compound & space group & system & method & result \\
\hline
PtSi$_{4}$TiZr$_{2}$ & Pm & -2% biaxial strain in the (001) plane & DFT-PBEsol & cell volume per atom 16.0 Å3/atom \\
ordered Ge$_{0.125}$Si$_{0.875}$ & Cm & at 0.5 GPa & DFT-PBEsol & lowest optical-branch frequency at the BZ center (negative for an imaginary mode) 89.06 cm⁻¹ \\